Computed values

When a Si atom (in F3Si; bonded to 3 F, and to C of the surface) of reacted SiF4 (split into CH3F3Si (with CH3 from the slab, with no bond to the surface) and F (on Si)) on α-cristobalite SiO₂(101) surface with 2.4 OSi(CH3)3 and 2.4 OH groups per nm² (surface concentration Γ = 0.61 nm⁻²) is calculated with HSE06 ΔSCF on r2SCAN+rVV10 geometries (remark: not checked against measurements; one of several forms of this termination; other products may be lower), the Si 2p3/2 binding energy shift relative to Si bonded to 4 F in gas-phase SiF₄ is -3.14 eV.